First-principles data

We ran rev-vdW-DF2 on monoclinic HgI₂Pb₂S₂ in C2/m and found that its modulus of rigidity (Hill average) is 9.76 GPa, its E_Hill is 25.60 GPa, its Poisson's ratio (Voigt–Reuss–Hill average) is 0.311, its polycrystalline P-wave velocity is 2.283 km s⁻¹ and its speed of sound (shear waves, polycrystal) is 1.195 km s⁻¹.
We ran r2SCAN on hexagonal cesium copper selenide (CsCuSe) in P6₃/mmc and found that its modulus of rigidity (Hill average) is 22.72 GPa, its E_Hill is 56.72 GPa, its single-crystal elastic constant C11 is 83.66 GPa, its single-crystal elastic constant C12 is 29.14 GPa and its single-crystal elastic constant C13 is 14.62 GPa.
When trigonal NiO₆SeSr in P312 (on the lattice of SrNiTeO6) is calculated with PBEsol, the modulus of rigidity (Hill average) is 49.57 GPa, the E_Hill is 123.3 GPa, the single-crystal elastic constant C11 is 196.1 GPa, the single-crystal elastic constant C12 is 57.07 GPa and the single-crystal elastic constant C13 is 34.70 GPa.
When tetragonal Sc-Cd compound Sc₂Cd in I4/mmm is calculated with MACE-MPA-0 (machine-learned potential), the modulus of rigidity (Hill average) is 28.34 GPa, the E_Hill is 71.54 GPa, the single-crystal elastic constant C11 is 77.63 GPa, the single-crystal elastic constant C12 is 18.98 GPa, the single-crystal elastic constant C13 is 49.31 GPa and the single-crystal elastic constant C33 is 77.01 GPa.
We ran PET-OMat-S (machine-learned potential) on Pt2Al in P63/mmc and found that its modulus of rigidity (Hill average) is 39.87 GPa, its E_Hill is 112.1 GPa, its single-crystal elastic constant C11 is 274.5 GPa, its single-crystal elastic constant C12 is 221.9 GPa, its single-crystal elastic constant C13 is 125.9 GPa and its single-crystal elastic constant C33 is 302.1 GPa.
We ran MACE-MPA-0 (machine-learned potential) on trigonal Ba₅O₁₅Sb₃Ta in P3m1 and found that its modulus of rigidity (Hill average) is 30.75 GPa, its E_Hill is 84.17 GPa, its single-crystal elastic constant C11 is 192.7 GPa, its single-crystal elastic constant C12 is 83.43 GPa, its single-crystal elastic constant C13 is 61.13 GPa and its single-crystal elastic constant C33 is 169.0 GPa.
We ran PET-OMAD-S+D3(BJ) (machine-learned potential) on orthorhombic I₂Li₅N in Immm and found that its modulus of rigidity (Hill average) is 9.94 GPa, its E_Hill is 26.76 GPa, its Poisson's ratio (Voigt–Reuss–Hill average) is 0.346, its polycrystalline P-wave velocity is 3.514 km s⁻¹, its speed of sound (shear waves, polycrystal) is 1.706 km s⁻¹ and its elastic Debye temperature θ_D is 216.3 K.
We ran PET-OMat-S (machine-learned potential) on orthorhombic Cu₃SbTe₄ in Pmm2 (Aem2 order) and found that its modulus of rigidity (Hill average) is 9.15 GPa, its E_Hill is 25.79 GPa, its max. Γ phonon freq. (computed cell) is 177.9 1/cm, its relative energy E_rel (reference: I4̄2m ordering) is 39.80 meV per atom, its Poisson's ratio (Voigt–Reuss–Hill average) is 0.410 and its polycrystalline P-wave velocity is 3.165 km s⁻¹.
When trigonal calcium zirconium tungsten oxide (CaZrWO₆) in P312 is calculated with PBEsol, the modulus of rigidity (Hill average) is 50.16 GPa, the E_Hill is 130.1 GPa, the single-crystal elastic constant C11 is 254.0 GPa, the single-crystal elastic constant C12 is 132.3 GPa, the single-crystal elastic constant C13 is 57.73 GPa and the single-crystal elastic constant C33 is 101.5 GPa.
We ran PET-MAD-S 1.6 (machine-learned potential) on monoclinic indium gallium antimonide (In₂GaSb₃) in C2/m (C2/m order) and found that its modulus of rigidity (Hill average) is 23.64 GPa, its E_Hill is 61.66 GPa, its max. Γ phonon freq. (computed cell) is 144.3 1/cm, its Poisson's ratio (Voigt–Reuss–Hill average) is 0.304, its polycrystalline P-wave velocity is 3.482 km s⁻¹ and its speed of sound (shear waves, polycrystal) is 1.847 km s⁻¹.
We ran MACE-MPA-0 (machine-learned potential) on cubic Li-Nb-Rh-Ga compound LiNbRhGa in F4̄3m and found that its modulus of rigidity (Hill average) is 88.10 GPa, its E_Hill is 226.6 GPa, its single-crystal elastic constant C11 is 254.1 GPa, its single-crystal elastic constant C12 is 137.5 GPa, its single-crystal elastic constant C44 is 116.2 GPa and its Poisson's ratio (Voigt–Reuss–Hill average) is 0.286.
We ran PET-OMAD-S (machine-learned potential) on Na3BrI2 in Imm2 and found that its modulus of rigidity (Hill average) is 1.61 GPa, its E_Hill is 4.60 GPa, its Poisson's ratio (Voigt–Reuss–Hill average) is 0.434, its polycrystalline P-wave velocity is 2.243 km s⁻¹, its speed of sound (shear waves, polycrystal) is 0.766 km s⁻¹ and its elastic Debye temperature θ_D is 75.37 K.
We ran MACE-MPA-0 (machine-learned potential) on CsRbLaRuO6 in F-43m and found that its modulus of rigidity (Hill average) is 39.84 GPa, its E_Hill is 104.7 GPa, its single-crystal elastic constant C11 is 163.4 GPa, its single-crystal elastic constant C12 is 58.67 GPa, its single-crystal elastic constant C44 is 33.14 GPa and its Poisson's ratio (Voigt–Reuss–Hill average) is 0.314.
We ran PBEsol on tetragonal potassium indium hydride (K₂InH₅) in P4/mmm and found that its modulus of rigidity (Hill average) is 10.50 GPa, its E_Hill is 26.28 GPa, its single-crystal elastic constant C11 is 33.83 GPa, its single-crystal elastic constant C12 is 1.36 GPa and its single-crystal elastic constant C13 is 9.22 GPa.
We ran MACE-MPA-0 (machine-learned potential) on trigonal scandium gallium aluminum oxide (ScGaAl₂O₆) in P3̄m1 and found that its modulus of rigidity (Hill average) is 96.97 GPa, its E_Hill is 249.2 GPa, its single-crystal elastic constant C11 is 310.4 GPa, its single-crystal elastic constant C12 is 156.2 GPa, its single-crystal elastic constant C13 is 126.9 GPa and its single-crystal elastic constant C33 is 300.4 GPa.
We ran PET-MAD-S 1.6 (machine-learned potential) on tetragonal Ta-Pb compound Ta₃Pb in I4̄2m and found that its modulus of rigidity (Hill average) is 66.09 GPa, its E_Hill is 170.9 GPa, its Poisson's ratio (Voigt–Reuss–Hill average) is 0.293, its polycrystalline P-wave velocity is 3.810 km s⁻¹, its speed of sound (shear waves, polycrystal) is 2.061 km s⁻¹ and its elastic Debye temperature θ_D is 252.2 K.
When tetragonal chromium platinum antimonide (CrPt₆Sb) in P4/mmm is calculated with MACE-MPA-0 (machine-learned potential), the modulus of rigidity (Hill average) is 45.54 GPa, the E_Hill is 127.1 GPa, the single-crystal elastic constant C11 is 264.8 GPa, the single-crystal elastic constant C12 is 172.3 GPa, the single-crystal elastic constant C13 is 176.5 GPa and the single-crystal elastic constant C33 is 245.6 GPa.
We ran PBEsol on trigonal rubidium thallium zinc antimonide (RbTlZn₂Sb₂) in P3̄m1 and found that its modulus of rigidity (Hill average) is 17.43 GPa, its E_Hill is 43.95 GPa, its single-crystal elastic constant C11 is 78.97 GPa, its single-crystal elastic constant C12 is 32.55 GPa and its single-crystal elastic constant C13 is 15.46 GPa.
When TaAu2 in Immm is calculated with PET-OMat-S (machine-learned potential), the modulus of rigidity (Hill average) is 50.15 GPa, the E_Hill is 138.1 GPa, the Poisson's ratio (Voigt–Reuss–Hill average) is 0.377, the polycrystalline P-wave velocity is 3.736 km s⁻¹, the speed of sound (shear waves, polycrystal) is 1.659 km s⁻¹ and the elastic Debye temperature θ_D is 214.8 K.
When Ti2Mg3Al3 in Pmmm is calculated with MACE-MPA-0 (machine-learned potential), the modulus of rigidity (Hill average) is 53.26 GPa, the E_Hill is 128.1 GPa, the Poisson's ratio (Voigt–Reuss–Hill average) is 0.203, the polycrystalline P-wave velocity is 6.972 km s⁻¹, the speed of sound (shear waves, polycrystal) is 4.258 km s⁻¹ and the elastic Debye temperature θ_D is 537.8 K.
We ran r2SCAN on cubic perovskite CdCl₃Rb and found that its modulus of rigidity (Hill average) is 15.88 GPa, its E_Hill is 41.53 GPa, its single-crystal elastic constant C11 is 66.02 GPa, its single-crystal elastic constant C12 is 20.83 GPa, its single-crystal elastic constant C44 is 12.51 GPa and its Poisson's ratio (Voigt–Reuss–Hill average) is 0.307.
We ran SevenNet-l3i5 (machine-learned potential) on orthorhombic Co-Cu compound CoCu₃ in Pmmn (remark: not the ground state) and found that its modulus of rigidity (Hill average) is 56.17 GPa, its E_Hill is 153.4 GPa, its Poisson's ratio (Voigt–Reuss–Hill average) is 0.366, its polycrystalline P-wave velocity is 5.423 km s⁻¹, its speed of sound (shear waves, polycrystal) is 2.496 km s⁻¹ and its elastic Debye temperature θ_D is 371.1 K.
When monoclinic Ge₅Si₇ in Cm is calculated with PET-OMAD-S (machine-learned potential), the modulus of rigidity (Hill average) is 43.71 GPa, the E_Hill is 113.1 GPa, the Poisson's ratio (Voigt–Reuss–Hill average) is 0.294, the polycrystalline P-wave velocity is 5.638 km s⁻¹, the speed of sound (shear waves, polycrystal) is 3.044 km s⁻¹ and the elastic Debye temperature θ_D is 398.0 K.
We ran PET-OMat-S (machine-learned potential) on MnFe3Ga4 in P4/mmm and found that its modulus of rigidity (Hill average) is 46.45 GPa, its E_Hill is 125.7 GPa, its single-crystal elastic constant C11 is 184.8 GPa, its single-crystal elastic constant C12 is 122.5 GPa, its single-crystal elastic constant C13 is 132.3 GPa and its single-crystal elastic constant C33 is 147.6 GPa.